formula & space group & case & method & remark & result \\
\hline
Heusler Ni2MgSb & - & - & r2SCAN+rVV10 & - & computed E_gap 0.0 eV \\
LaTiGe3 & P63/mmc & - & HSEsol & - & density of states within about 0.4 eV of the Fermi energy 0.219 states/eV per atom \\
barium cuprate (BaCuO2) & No. 152 & - & MACE-MPA-0 (machine-learned potential) & - & lowest zone-centre optic mode frequency (negative when imaginary) 77.11 cm-1 \\
Ni2Rh7 & No. 162 & - & MACE-MPA-0 (machine-learned potential) & - & formation enthalpy 0.0 eV per atom \\
PtRuTa2(1 0 0) surface & No. 139 & 4.0 Å film & DFT-HSE06 & - & computed E_gap 0.0 eV \\
NiIr3 & No. 47 & - & DFT-PBEsol & - & bulk modulus B 349 GPa \\
Nb6CN2 & No. 162 & - & DFT-PBEsol & - & second-order elastic constant C33 440.4 GPa; second-order elastic constant C44 141.0 GPa; ν (Hill average) 0.296; longitudinal wave speed c_L in a polycrystal 7.313 km/s; transverse elastic wave velocity in the polycrystal 3.937 km/s; elastic Debye temperature θ_D 551.2 K \\
Fe2Co3Pt5 & P4/mmm & (110) surface, 7.6 Å film & HSE12 & - & computed E_gap 0.0 eV \\
LiNaTe & No. 189 & - & DFT-HSE06 & - & computed maximum gap around the Fermi energy 3.079 eV; computed occupied-unoccupied gap 3.079 eV \\
spinel magnesium scandium selenide & No. 227 & neutral scandium vacancy, 28-atom cell, from the pure elements & DFT-PBEsol & doubtful: the cell, or its vacuum, may be too small for this result & energy of formation 6.7 eV \\
Sc3S2(0001) surface & No. 167 & 11.7 Å film & r2SCAN+D3(BJ) & - & surface energy 1.5 J m-2 \\
WVNbTa(1 1 0) surface & No. 216 & 11.2 Å film & DFT-PBEsol & - & surface energy 2.7 J m-2 \\
Al4GaInP6 & No. 156 & neutral phosphorus vacancy (site 4 of 6), 48-atom cell & DFT-HSE06 & - & computed maximum gap around the Fermi energy 0.432 eV; computed occupied-unoccupied gap 0.000 eV \\
Zn3SSe2 & No. 156 & neutral hydrogen interstitial, 36-atom cell & BLYP & doubtful: the moment doesn't fit the electron count, so bands are partly filled on this k-mesh & total spin moment per cell 0.875 μB; largest atomic spin magnetic moment 0.307 μB \\
Hg3Eu(0001) surface & No. 194 & 7.6 Å film & PET-OMat-S (machine-learned potential) & not the ground state & surface energy 0.4 J m-2 \\
In3Ni & No. 136 & - & DFT-HSE06 & - & density of states within about 0.4 eV of the Fermi energy 0.379 states/eV per atom \\